Computed values

compound; space group; case; functional; ΔE_f [eV/atom]; experiment
6H-silicon carbide; P6_3mc, no. 186; relaxed from P63mc; rev-vdW-DF2; -0.29; formation enthalpy = -65.2 kJ/mol, or -0.338 eV/atom (6H, 298 K)